DFT results

The (001) face of PPdTi (Pnma) (10.9 Å film) was studied in HSE06 hybrid DFT (remark: doubtful: it includes the strain energy of another functional's geometry), where its γ_surf equals 1.8 J m-2.